Computed values

We ran r2SCAN on the complex formed by F at an interstitial site and C at an interstitial site in diamond cubic Si (charge -1, Cs symmetry, local vibrational mode: the 2nd highest of 3 found about its light atoms) (remark: further local modes may be missing) and found that its fraction of the mode's kinetic energy localized on the defect's C atom is 0.76, its fractional contribution to the mode kinetic energy from a Si neighbour 1.66 Å away from the F of the defect is 0.18, its fractional contribution to the mode kinetic energy from a Si neighbour 1.82 Å away from the C of the defect is 0.04 and its vibration angle of the defect's C atom from a ⟨111⟩ direction is 24 deg. We ran HSE06 on V_O defect in amorphous In-Ga-Zn oxide, In/Ga/Zn = 3/1/2 (mean over 4 sites with 1 In + 1 Ga + 2 Zn around the O site, Fermi level at the conduction band minimum, against ½O2) (remark: a learned potential made the glass; not checked against measurements; some of its traps are shallow in r2SCAN, and may ionise in a larger cell) and found that its formation energy of the defect in the 0 charge state is 3.58 eV.